Simulation summary

With harmonic transition-state theory on optB88-vdW//rev-vdW-DF2, we obtain for the reaction Ru(tmm)(CO)3* + O* → Ru(CH2C(CH)CH2)(CO)3* + OH* on Ru(0001) precovered with 10.1 O per nm² (1.59 nm² cell, tmm: trimethylenemethane) (remark: the same calculation in rev-vdW-DF2 missed its lab check on clean surfaces' barriers; may be too fast, as any rise to the separated fragments isn't counted) a log10 of the site-normalized forward rate constant in s⁻¹ at unit coverages, 200 °C of -3.9, a log10 of the site-normalized forward rate constant in s⁻¹ at unit coverages, 300 °C of -1.0 and a log10 of the site-normalized forward rate constant in s⁻¹ at unit coverages, 400 °C of 1.1.
With harmonic transition-state theory on RPBE//rev-vdW-DF2, we obtain for the reaction CH2NH2* → CH2NH* + H* on Mo(110) a log10 k$_f$(200 °C) in s⁻¹ of 4.1, a log10 k$_f$(300 °C) in s⁻¹ of 5.6, a log10 k$_f$(400 °C) in s⁻¹ of 6.7 and a log₁₀(k_−1/s⁻¹), reverse step, per site with θ = 1 for each reacting adsorbate, T = 300 °C of -1.8.